When the reaction B-C + CH3OH → B-OCH3 + H-C of one molecule with one B-C bond in amorphous Si₂₈B₂₄N₅₄C₈H₁₀ cell representing SiBCN with 8 at.% H (at one representative 1.6 Å B–C bond, attacked B coordinated by 2 N and 1 C, leaving C by 2 B and 2 Si at 92°, 118° and 121° to that bond) is calculated with transition-state theory on r2SCAN+rVV10 (remark: not checked against measurements; the glass is a bond-switching model; other bonds change too; this glass's gap and easiest reactions may be those of defects; no tunnelling or back reaction), the log10 of the rate per bond in s⁻¹ (in equilibrium with the gas at 1 bar, 400 °C) is -14.9 and the log10 of the rate per bond in s⁻¹ (in equilibrium with the gas at 1 bar, 900 °C) is -7.1.
We ran r2SCAN on r2SCAN+rVV10 geometries on a free-standing rhombohedral (R3) HfO₂(111) slab with 5 cation layers (indexed on a 5.1 × 5.1 × 5.1 Å cell, with 2 × (O replaced by NH) on each face per 44 Å² cell, faces named by its polarization as cut) (remark: not checked against measurements; the film left that phase as it relaxed, and what it became depends on the search) and found that its excess energy per surface area (mean of both faces, relative to the crystal and free NH3 and H2O at 0 K) is 1.793 J/m² and its energy relative to the bulk monoclinic (P21/c) phase and free NH3 and H2O at 0 K is 696.7 meV per cation.
When the P_Si–Cl_C center in 4H-carborundum (4H polytype, charge +1, spin 1/2, on the hexagonal site of C and the hexagonal site of Si, about Cs symmetry, nucleus: Si with 3 C at 1.83 Å and 1 Cl at 2.46 Å, with the most spin) is calculated with r2SCAN on HSE06 geometries, the net spin on the atom (in its Voronoi cell) is 0.304 electrons.
We ran LAK on r2SCAN geometries on an O atom (bonded to 2 In and 2 Zn; 2.68 Å from the defect) at an O vacancy holding one H (charge -1; as H on metal; the missing O was bonded to 1 In, 1 Ga and 1 Zn; nearest metals Zn at 1.5 Å, In at 2.1 Å, Ga at 2.5 Å, Zn at 3.3 Å and Zn at 3.4 Å) in a-InGaZnO (In:Ga:Zn = 5:1:3) (remark: such values missed their lab check; a learned potential made the glass; it may ionize in a larger cell; metals trap two of the electrons, and in HSE06 such forms are almost never as stable as charge +1) and found that its quadrupole coupling C_Q of ¹⁷O is 2.46 MHz.